Computed values

Task: estimate the LAK on r2SCAN geometries result for an O atom (bonded to 2 In and 1 Ga at 1.85 to 2.15 Å) in amorphous InGaZnO4 of low density (4.75 g/cm³) (defect-free, quenched sample 5) (remark: such values missed their lab check; a learned potential made the glass).
Answer: C_Q (e²qQ/h) of ¹⁷O 4.44 MHz